First-principles data

| crystal | system | functional | remark | initial-state ΔBE(Zn 1s) vs. the Zn mean in the defect-free film [eV] | initial-state chemical shift of the Zn 1s XPS binding energy from the same atom's defect-free value [eV] |
|---|---|---|---|---|---|
| amorphous Ga-Zn mixed oxide with a molar Ga-to-Zn ratio of 1:2 | Zn atom (bonded to 4 O; 3.40 Å from the defect) at an O vacancy holding one H (charge +1; as H on metal; the missing O was bonded to 1 Ga and 2 Zn; nearest metals Ga at 1.7 Å, Zn at 1.9 Å, Zn at 3.3 Å, Zn at 3.3 Å and Ga at 3.3 Å) | r²SCAN | not checked against measurements; a learned potential made the glass; without the cell's charged background, about 0.2 eV higher per unit of positive charge; with the core hole its sign may differ | -0.02 | 0.01 |